According to r²SCAN, Mn<sub>2</sub>YGeC (Cmcm) has a net magnetic moment of 0.00 μB/atom.

At the GGA-PBE level, La<sub>3</sub>Pt<sub>7</sub>Al<sub>2</sub> (R-3m) shows a net magnetic moment of 0.00 μB/atom.

At the r2SCAN+rVV10 level, TlHgSbTe<sub>3</sub> (Cmcm) shows a net magnetic moment of 0.00 μB/atom.

At the r²SCAN level, ZrRe2 (P63/mmc) shows a net magnetic moment of 0.00 μB/atom.

According to GGA-PBE, LiZn<sub>4</sub>Sb<sub>3</sub> (R-3m) has a net magnetic moment of 0.00 μB/atom.

According to r2SCAN+rVV10, TaF<sub>5</sub> (I4/m) has a net magnetic moment of 0.00 μB/atom.

According to r²SCAN, Ag<sub>2</sub>ZrF<sub>8</sub> (C2/m) has a net magnetic moment of 0.00 μB/atom.

According to r²SCAN, SrZn<sub>2</sub>P<sub>2</sub> (I4/mmm) has a net magnetic moment of 0.00 μB/atom.

At the r²SCAN level, Lu<sub>2</sub>Ru<sub>3</sub>Zn<sub>3</sub> (R-3m) shows a net magnetic moment of 0.00 μB/atom.

According to r2SCAN+rVV10, MnP-type NiSi has a net magnetic moment of 0.00 μB/atom.

According to GGA-PBE, LiCo<sub>2</sub>Ga (Fm-3m) has a net magnetic moment of 0.31 μB/atom.

At the r²SCAN level, Ir2Cu (P-6m2) shows a net magnetic moment of 0.00 μB/atom.